{"compound": "BrCl2CsEu", "space_group": "P4/mbm", "method": "r2SCAN+rVV10", "electron density-of-states effective mass [m_e]": 0.75, "300 K effective density of conduction-band states N_C [cm⁻³]": 1.6e+19, "energy of the next same-spin conduction band above the lowest conduction band [eV]": 0.00, "energy distance to the bottom of the conduction band of opposite spin [eV]": 0.19, "hole eff. mass [m_e]": 16, "density of states effective mass of holes [m_e]": 13}
{"compound": "Br6CeCsIn2", "space_group": "R3", "method": "r2SCAN+U", "electron density-of-states effective mass [m_e]": 34, "300 K effective density of conduction-band states N_C [cm⁻³]": 4.9e+21, "energy of the next same-spin conduction band above the lowest conduction band [eV]": 0.00, "energy distance to the bottom of the conduction band of opposite spin [eV]": 0.85, "hole eff. mass [m_e]": 34, "density of states effective mass of holes [m_e]": 9.2}